First-principles data

## W2CrMoO12 (Imm2)
PET-OMat-S (machine-learned potential) results
remark: doubtful: the cell and its end members may not have kept one structure
enthalpy of mixing ΔH_mix from the Imma end members WMoO6 and WCrO6: 4.557 meV atom⁻¹